Computed values

DFT-r2SCAN predicts that rutile VO<sub>2</sub> [P4<sub>2</sub>/mnm, no. 136] (at 5 GPa) has a change in cell volume of -1.921 %.

DFT-r2SCAN predicts that the Ta-Nb-Mo-Rh compound TaNb<sub>2</sub>Mo<sub>2</sub>Rh [I4mm, no. 107] (at 8 GPa) has a change in cell volume of -3.210 %.

DFT-r2SCAN predicts that the copper gallium aluminum oxide Cu<sub>2</sub>GaAlO<sub>4</sub> [P-3m1, no. 164] (at 4 GPa) has a change in cell volume of -2.195 %.

DFT-r2SCAN gives CdMgSSe [P3m1, no. 156] (at 8 GPa) a change in cell volume of -10.89 %.

r2SCAN+D3(BJ) gives 1T-PdSe<sub>2</sub> [P-3m1, no. 164] (at 2 GPa) a change in cell volume of -2.938 %.

DFT-r2SCAN gives the strontium titanium ruthenium oxide Sr<sub>2</sub>TiRuO<sub>6</sub> [I4/m, no. 87] (at 10 GPa) a change in cell volume of -4.643 %.

r2SCAN+D3(BJ) predicts that 3R-TaSe2 [R3m] (at 6 GPa) has a change in cell volume of -9.549 %.

DFT-r2SCAN gives MgCd2WO6 [R3] (at 5 GPa) a change in cell volume of -3.313 %.